At the transition-state theory on HSE06-D3(BJ)//r2SCAN+rVV10 level, the reaction Sb(CH3)3(g) → Sb(CH3)2* + CH3* (dissociative adsorption) at the two atoms of one dimer (bare Ge and bare Ge) on otherwise H-passivated Ge(001)-2×1 surface (2.56 nm² slab cell) (remark: r2SCAN+rVV10 missed its lab check on barriers; one fragment hasn't reached its own site) shows a log10 of the rate of crossing the barrier in s⁻¹ (from the gas at 1 Torr, per free site, 500 °C) of 0.1, a log10 of the rate constant of crossing the barrier in s⁻¹ (from the adsorbed state, 300 °C) of -2.3, a log10 of the rate constant of crossing the barrier in s⁻¹ (from the adsorbed state, 400 °C) of -0.1 and a log10 of the rate constant of crossing the barrier in s⁻¹ (from the adsorbed state, 500 °C) of 1.5. According to harmonic transition-state theory on optB88-vdW//rev-vdW-DF2, the reaction HCHO* → CH2* + O* on Mo(110) precovered with 2.3 acac per nm² (1.75 nm² cell, acac: acetylacetonate) (remark: the same calculation in rev-vdW-DF2 missed its lab check on clean surfaces' barriers; the layer has a lower arrangement that the search missed) has a log10 of the forward rate constant in s⁻¹ (200 °C) of 8.2, a log10 of the forward rate constant in s⁻¹ (300 °C) of 9.1 and a log10 of the forward rate constant in s⁻¹ (400 °C) of 9.7. At the r2SCAN+rVV10 level, a C atom (in C4H10AlO; bonded to 3 H and Al) of the adsorbed product of the step O-H* + AlMe2(OiPr) → O-AlMe(OiPr)* + CH4 on hydroxylated β-Ga2O3(010), with 5.8 terminal OH and 5.8 bridging OH per nm² (coverage 0.73 per nm²) (remark: the product may have lower forms) shows a shortest bond length C-H of 1.09 Å, a longest bond length C-H of 1.10 Å, a bond length C-Al of 1.99 Å and a height above the adsorbate-free surface's top heavy atom of 1.7 Å. At the r²SCAN level, lithium at the gallium position in ordered Ga0.875Al0.125As [F-43m, No. 216] (ordered alloy, 24g site, 4 As neighbours at a mean 2.46 Å) shows a distance from the Li atom to its nearest neighbour, As (charge -2) of 2.40 Å and a displacement of the Li atom from the lattice site (charge -2) of 0.07 Å.